Simulation summary

bare Cu(111), surface Cu atom (bonded to 9 Cu, and to Zn of the adsorbate; level with the adsorbate-free surface's top heavy atom; one of 3 alike) beside reacted ZnCl2 (split into ClZn (on Cu) and Cl (on Cu)), coverage 1.14 per nm² | r²SCAN on r²SCAN+rVV10 geometries (remark: other products may be lower) | Bader charge on Cu in the ground state: -0.07 e | final-state Bader charge of Cu, including the core-hole charge: 0.43 e
InGaZnO4 in the amorphous phase, In atom (bonded to 6 O; 2.56 Å from the defect) at interstitial H (charge +1; as a hydroxyl; nearest metals Zn at 2.5 Å, In at 2.6 Å, Ga at 3.0 Å, In at 3.0 Å and In at 3.2 Å) | LAK on r²SCAN geometries (remark: such values missed their lab check, which had only other elements; a learned potential made the glass; includes a lasting rearrangement of the glass) | ¹¹⁵In quadrupolar coupling constant C_Q: 130 MHz
amorphous 4:2:3 indium-gallium-zinc oxide, O atom (bonded to 3 In and 1 Zn; 2.60 Å from the defect) at interstitial H (charge -1; as H on metal; nearest metals In at 1.8 Å, In at 2.0 Å, Ga at 2.1 Å, In at 2.6 Å and In at 3.5 Å) | HSE06 on r²SCAN geometries (remark: such values missed their lab check; a learned potential made the glass; usually not the lowest form at this charge) | ¹⁷O quadrupole coupling C_Q (eQV_zz/h): 2.79 MHz
(101) surface of α-cristobalite SiO2 with a single-silanol density of 4.9 nm⁻², Mo atom (in CHCl3MoO2; bonded to 2 O and 3 Cl, and to O of the surface) of the adsorbed product of the step O-MoCl4* + HCOOH → O-MoCl3(O2CH)* + HCl (earlier: MoCl5 binds at O-H and loses Cl as HCl), coverage 0.61 per nm² | PBEsol ΔSCF on r²SCAN+rVV10 geometries (remark: its lab check passed, but had no case like this; its calibration, in a metal, may not carry over; the product may have lower forms; less sure, as electrons probably drifted into a level that the hole pulls down; about the mean of a spin-split line; functionals disagree widely; less sure for a transition metal in a compound) | Mo 3d5/2 core ionization energy (relative to the vacuum level of the surface with no adsorbate, calibrated using one experimental peak): 238.11 eV
insertion channel of the gas-phase SiCl2 + MoOCl3 reaction leading to MoO(SiCl3)Cl2 | transition-state theory with Eckart tunneling on CCSD(T)//ωB97X-D3(BJ) (remark: the same calculation in ωB97M-V missed its lab check on rates; in ωB97M-V at 300 °C it's limited by collisions, so only an upper bound; overstated, as the saddle lies below the reactants; may be far slower at low pressure; its basis overbinds saddles with such heavy atoms, so the barrier is probably too low) | common logarithm of the high-pressure limiting rate coefficient in cm³ molecule⁻¹ s⁻¹ at 100 °C: -9.6 | common logarithm of the high-pressure limiting rate coefficient in cm³ molecule⁻¹ s⁻¹ at 200 °C: -9.5 | common logarithm of the high-pressure limiting rate coefficient in cm³ molecule⁻¹ s⁻¹ at 300 °C: -9.5 | common logarithm of the high-pressure limiting rate coefficient in cm³ molecule⁻¹ s⁻¹ at 400 °C: -9.4
amorphous gallium zinc oxide with an atomic Ga:Zn ratio of 5:1, O atom (of a hydroxyl; neighbours Ga at 1.84 Å (which has 4 O), Ga at 1.89 Å (5 O); H at 1.044 Å; 1.04 Å from the defect) at interstitial H (charge +1; as a hydroxyl; nearest metals Ga at 2.3 Å, Ga at 2.4 Å, Zn at 2.4 Å, Ga at 2.7 Å and Ga at 2.8 Å) | LAK ΔSCF on r²SCAN geometries (remark: a learned potential made the glass; without the cell's charged background, about 0.2 eV higher per unit of positive charge) | O 1s binding energy relative to the average for oxygen in the defect-free film: 1.03 eV
a-Si:H (10% H, H12Si108 cell), one CH4 molecule, at one cell's bottleneck, in a ring of 11 Si atoms, centred 0.84 Å from the nearest atom of the undisturbed glass, closest contact H to H 1.86 Å | r²SCAN on r²SCAN+rVV10 geometries (remark: not checked against measurements; a learned potential made the glass) | permeation energy barrier ΔE_perm (top of the easiest pathway through the glass, with the free gas as zero): 3.70 eV | percolation barrier for diffusion through the glass, measured from the deepest site: 2.67 eV
NTi2 in No. 136, Li_i | optB86b-vdW on r²SCAN geometries (remark: not checked against measurements) | E_sol(Li) vs. bulk Li: 3.38 eV
amorphous Ga-Zn oxide (Ga:Zn = 1:2), Zn atom (with a share of the trapped electrons; neighbours O at 1.95, 1.99 and 2.17 Å; nearest metal Zn at 2.49 Å; 1.84 Å from the defect) at an O vacancy (charge 0; the missing O was bonded to 4 Zn; nearest metals Zn at 1.5 Å, Zn at 1.5 Å, Zn at 1.8 Å, Ga at 2.9 Å and Zn at 3.0 Å) | HSE06 on r²SCAN geometries (remark: such values missed their lab check; a learned potential made the glass) | zinc-67 quadrupolar coupling C_Q: 22.7 MHz | quadrupolar asymmetry parameter η_Q: 0.18
amorphous organosilicate dielectric (SiCOH) with a CH2 bridge fraction of 0.25 (model composition Si32C16O48H32), one NH3 molecule, at one cell's lowest site, centred 2.22 Å from the nearest atom of the undisturbed glass, closest contact H to H 2.28 Å, at rest | r²SCAN+rVV10 (remark: the glass is a bond-switching model) | molecular Bader charge: 0.02 e | max. bond length (molecule): 1.022 Å | maximum displacement d_max of any glass atom: 0.23 Å | glass strain energy: 0.03 eV
electron-impact ion-pair formation from gas-phase ReO2H giving ReO2⁺ and H⁻ | CCSD(T)//ωB97X-D3(BJ) (remark: not checked against measurements; a ground state's spin is unsure) | thermodynamic energy threshold E_thr at 0 K: 11.72 eV
removal of one oxygen atom from an isolated AsO2Br molecule to leave AsOBr | ωB97M-V//ωB97X-D3(BJ) (remark: not checked against measurements) | bond dissociation energy (BDE) at 0 K: 2.72 eV
bare TiN(100) surface, reaction BuSH → SBu* + H* (by S-H scission, on the surface's metal atoms; BuSH = butanethiol), 1.16 nm² cell | r²SCAN+rVV10 (remark: a structure isn't fully relaxed) | q_Bader of the reacting S atom at the transition state: -0.34 e | q_Bader of the reacting H atom at the transition state: -0.22 e
wurtzite AlN (0001) slab model (space group P63mc, 3 cation layers, no substrate), 2×2 cell, with 1 × (N³⁻ added on the positive face and N³⁻ taken off on the negative face) per 33 Å² cell | r²SCAN+rVV10 (remark: not checked against measurements) | mean Bader charge of the cations in cation layer 1 from the face the polarization points toward: 2.37 e | mean Bader charge of the cations in cation layer 2 from the face the polarization points toward: 2.41 e | mean Bader charge of the cations in cation layer 3 from the face the polarization points toward: 2.28 e
FeSi-type CoSi | RPBE//rev-vdW-DF2 | formation enthalpy at 298 K including harmonic vibrational contributions: -0.552 eV atom⁻¹
4H-CSi, F_i, 4H polytype, charge -1, no free-carrier scattering, averaged over directions | HSE06 (partly with r²SCAN force constants) + T-matrix and Boltzmann transport (remark: the same calculation in r2SCAN missed its lab check on dopants that give free carriers; the defect's scattering is probably a little low; from a small supercell, whose images affect the defect strongly) | lattice thermal conductivity κ_L (300 K, 1e17 defects/cm³): 471 W/mK | lattice thermal conductivity at 300 K for a defect concentration of 1 × 10¹⁸ cm⁻³: 468 W/mK | phonon thermal conductivity at 300 K and a defect density of 1 × 10¹⁹ cm⁻³: 443 W/mK | κ_L at 300 K with 1 × 10²⁰ defects/cm³: 319 W/mK | phonon thermal conductivity at 300 K and a defect density of 1 × 10²¹ cm⁻³: 144 W/mK
bilayer model 2 of a-HfO2 on top of a-SiO2, mean line of the regular O atoms inside the amorphous SiO2 in a stack | HSE06 ΔSCF (remark: one small model of the interface; includes this model's interface dipole) | ΔBE(O 1s) vs. the amorphous HfO2 interior mean: 1.85 eV
β-Si3N4(0001) with 6.0 Cl and 6.0 NH per nm², reaction Cl* + SiMe3(NMe2) → NMe2* + SiMe3Cl (SiMe3(NMe2) = (dimethylamino)trimethylsilane), 1.50 nm² cell, gas at 10 Pa | transition-state theory on rev-vdW-DF2//r²SCAN+rVV10 (remark: this method missed its lab check on sticking probabilities; the saddle covers only part of the step) | Arrhenius activation energy at 250 °C, relative to the adsorbed state: 3.57 eV | log10 of the forward rate constant from the adsorbed state (s⁻¹) at 250 °C: -26.5 | log10 of the reverse rate constant in s⁻¹ at 250 °C: -26.0 | log10 γ (γ = reaction probability per collision) at 250 °C: -40.2
monoclinic HfO2 in P21/c, Ti on Hf's site, net spin 0 μB at charge 0 and 1 μB at charge -1 | r²SCAN (remark: such values missed their lab check) | relaxation energy in charge state 0, from the equilibrium geometry of charge state -1: 0.90 eV | dimensionless Huang–Rhys coupling constant S for the defect relaxing in charge state 0 from its charge -1 geometry: 16 | 1D effective phonon energy ħΩ, charge 0, 0/-1 CCD: 50 meV | relaxation energy in charge state -1, from the equilibrium geometry of charge state 0: 0.90 eV | dimensionless Huang–Rhys coupling constant S for the defect relaxing in charge state -1 from its charge 0 geometry: 16 | 1D effective phonon energy ħΩ, charge -1, 0/-1 CCD: 47 meV
reaction Ru(dmbd)(CO)* → Ru(CO)* + dmbd* on Ru(10-11), dmbd: 2,3-dimethylbutadiene | RPBE//rev-vdW-DF2 (remark: close to its periodic image, so may depend on the cell's size; a much lower path may exist; no saddle, and the path may rise further) | barrier along the proposed path, relative to the adsorbed reactant: 1.09 eV
hydroxylated α-Al2O3(0001) (15.3 nm⁻² bridging OH) with 5.8 nm⁻² adsorbed HF, 1.37 nm² cell | r²SCAN+rVV10 (remark: a rebuilt layer, which a real surface needn't reach; from a provisional projection) | back-bond strength as mean ICOHP before modification, Al–O bonds that stay intact at surface Al bonding to 1 added F: -4.78 eV | ICOHP_avg,after of retained Al–O back bonds for surface Al coordinated by 1 added F: -4.88 eV
clean, dimerized Si0.5Ge0.5(100) with p(2x2) dimer buckling, C atom (bonded to O and 2 C, and to Ge of the surface) of intact adsorbed hexafluoroacetylacetone (enol), coverage 0.82 per nm² | HSE06 ΔSCF on r²SCAN+rVV10 geometries (remark: its lab check passed, but had no case like this; one random arrangement of the alloy) | C 1s core ionization energy (relative to the vacuum level of the surface with no adsorbate, calibrated using one experimental peak): 291.34 eV
TiCl2 adsorbed on the Si/Ti-terminated Ti5Si3(0001) surface | rev-vdW-DF2 (remark: this method missed its lab check; the program warned about an electronic state; some starts fell apart, so it may be short-lived) | formation energy referenced to solid Ti and gas-phase HCl and H2: -4.75 eV
amorphous gallium zinc oxide with an atomic Ga:Zn ratio of 2:1, Ga atom (with a share of the trapped electrons; neighbours O at 1.90, 1.98, 2.03 and 2.18 Å; nearest metal Ga at 2.53 Å; 1.55 Å from the defect) at an O vacancy holding one H (charge -1; as H on metal; the missing O was bonded to 3 Ga; nearest metals Ga at 1.4 Å, Ga at 1.6 Å, Ga at 2.2 Å, Ga at 3.4 Å and Zn at 3.4 Å) | LAK ΔSCF on r²SCAN geometries (remark: not checked against measurements; a learned potential made the glass; metals trap two of the electrons, and in HSE06 such forms are almost never as stable as charge +1; without the cell's charged background, about 0.2 eV higher per unit of positive charge) | Ga 2p binding energy relative to the average for gallium in the defect-free film: -0.41 eV
monolayer NbOCl2 in the NbOI2 structure, at +2% strain along the metal-oxygen chain axis with the other axis held, relaxed from a polar start | LDA (remark: not checked against measurements) | 2D stress along the metal-oxygen chain axis (positive if tensile): 2.26 N/m | 2D stress along the halogen-bridged axis (positive if tensile): 0.14 N/m
MoF6* + Si* → MoF5* + SiF* on Mo(110) | harmonic transition-state theory on RPBE//rev-vdW-DF2 (remark: only an estimate, as no saddle converged; further bonds break past the saddle) | log10 k_b (s⁻¹ per site, unit coverages) at 300 °C: -7.9
an isolated pair of neutral Na and Rb atoms, lowest electronic state found, spin-unrestricted | scalar-relativistic PBE0 (remark: unlike r2SCAN's) | net number of unpaired electrons at 0.8 Å: 0.00
the gas-phase reaction CoCl2(PH3) → CoCl2 + PH3 | PBE0-D3(BJ) (remark: this method missed its lab check) | bond dissociation enthalpy at 298 K: 68.6 kJ/mol | reaction entropy change at 298 K, 1 bar: 109 J/(mol K)
NF3 on fluorinated wurtzite ZnO(10-10), surface F density 11.9 × 10¹⁴ cm⁻², coverage 0.75 per nm², reacted: split into NO (with O from the surface, unbound) and 3 × F (on Zn), 3 F-N bonds opened | r²SCAN+rVV10 (remark: not checked against measurements; the surface is metastable, as it has a lower form; other products may be lower) | E_ads for reactive adsorption from the gas phase (negative if exothermic): -4.60 eV
monoclinic O2Zr in No. 14, Si_Zr, net spin 1 μB at charge +1 and 0 μB at charge 0, in a metastable form at charge 0 | HISS (remark: it has rearranged away from the named sites) | mass-weighted displacement ΔQ between charge states +1 and 0: 2.87 amu^½ Å | maximum atomic displacement between charge states +1 and 0: 0.20 Å
Y-doped rocksalt AlN with 8.33% of the cation sites substituted, stress-free, one quasi-random Al44Y4N48 cell | LDA (remark: the same calculation in r2SCAN+rVV10 missed its lab check) | energy relative to the wurtzite phase: 255.2 meV per formula unit
NH2/H-terminated Si(100)-(2×1) (one of each per dimer, all NH2 on the same side of the dimer row), reaction N-H* + Si2Cl6 → N-Si(SiCl3)Cl2* + HCl (first ligand exchange; SiCl3 = trichlorosilyl), 1.18 nm² cell | HSE06-D3(BJ)//r²SCAN+rVV10 with a ωB97M-V cluster correction (remark: not checked against measurements) | initial-state adsorption energy ΔE_ads (negative if energetically favourable): -0.84 eV | energy of reaction ΔE_r (reactants and products both separated): -0.41 eV | reaction energy from isolated reactants to adsorbed products (before desorption): -1.26 eV | ΔE for desorption of the volatile product: 0.84 eV